formula & symmetry & case & functional & remark & theoretical lowest direct bandgap [eV] \\
\hline
C17H13F3O5S & P-1 & at 0.5 GPa & HSE06+D3(BJ) & doubtful: the cell isn't fully relaxed & 2.589 \\
Ba2TlPCl2 & P-6m2 & -2.25% uniaxial strain along [1-100], other dimensions held & r²SCAN & - & 0.859 \\
AlGaPbBr6 & R3 & +0.5% [11-20] uniaxial strain & rev-vdW-DF2 & - & 2.569 \\
In2Si2S5O & Cm & fixed Al2Si2S5O cell & DD-r2SCANH & - & 2.599 \\